Formula & Space group & Case & Method & Remark & Result \\
\hline
NbAl$_3$ & I4/mmm, tetragonal & D022 structure, in tension along [001], other stresses relaxed & DFT (r2SCAN) & past the first instability in r2SCAN & d(Al–Al) (most elongated Al–Al bond, tensile strain ε = 17.5%) 3.150 Å; d(Al–Al) (most elongated Al–Al bond, tensile strain ε = 20%) 3.192 Å; d(Al–Al) (most elongated Al–Al bond, tensile strain ε = 22.5%) 3.234 Å; d(Al–Al) (most elongated Al–Al bond, tensile strain ε = 25%) 3.276 Å; d(Al–Al) (most elongated Al–Al bond, tensile strain ε = 27.5%) 3.319 Å; d(Al–Al) (most elongated Al–Al bond, tensile strain ε = 30%) 3.362 Å \\
CuAl$_2$ & I4/mcm, tetragonal & C16 structure, in tension along [100], other stresses relaxed & DFT (r2SCAN) & - & d(Al–Al) (most elongated Al–Al bond, tensile strain ε = 0%) 3.069 Å; d(Al–Al) (most elongated Al–Al bond, tensile strain ε = 1%) 3.082 Å; d(Al–Al) (most elongated Al–Al bond, tensile strain ε = 2.5%) 3.104 Å; d(Al–Al) (most elongated Al–Al bond, tensile strain ε = 5%) 3.141 Å; d(Al–Al) (most elongated Al–Al bond, tensile strain ε = 7.5%) 3.182 Å; d(Al–Al) (most elongated Al–Al bond, tensile strain ε = 8.1%) 3.198 Å \\